Q: What does r²SCAN give for the (001) surface of HoIr2Si2 in I4/mmm (ending in half a plane of Ho over Si)?
A: The out-of-plane displacement of outer holmium atoms (positive away from the slab centre) is -0.38 Å.

Task: estimate the r2SCAN+U result for V_O× in Sr4AlMoO8 in Cmmm (under O-rich conditions, 4i site with fractional coordinates 0, 0.15, 0).
Answer: Δμ_tot 2 μB

Task: estimate the HSE result for the (10-10) surface of MgZn7O8 in P3m1 (ending in MgZnO2 over Zn2O2, from the bulk band edges).
Answer: ionization potential (IP) 6.51 eV

Q: What does r2SCAN+rVV10 give for In2GeSe (1 0 1) in I-42d (terminated by half a plane of In over Ge and, on the other side, terminated by half a plane of In over Se)?
A: The mean surface excess energy per unit area is 0.70 J/m² and the tensile surface stress averaged over both faces and all in-plane directions is 0.9 N/m.